Formula; Space group; Method; Result
Ho2O3; Ia-3; r2SCAN; first-neighbor distance r(Ho–O) 2.23 Å
orthorhombic Al3LaPd2; Cmcm; r2SCAN; "first-neighbor distance r(Pd–Al) 2.50 Å; first-neighbor distance r(La–Al) 3.28 Å"
monoclinic HgI3LiSn; P21/m; r²SCAN+rVV10; "first-neighbor distance r(Li–I) 2.82 Å; first-neighbor distance r(Sn–I) 3.12 Å; first-neighbor distance r(Li–Hg) 3.27 Å"
Ti2Rh5As; Pbam; r2SCAN; "first-neighbor distance r(Rh–As) 2.50 Å; first-neighbor distance r(Ti–Rh) 2.62 Å"